| crystal | case | theory | calculated bandgap [eV] | experiment |
|---|---|---|---|---|
| corundum-type In2O3 (0001) | t_film = 9.8 Å | r²SCAN+rVV10 | 1.80 | bulk In2O3 (corundum (α), R-3c): optical gap = 3.7 eV |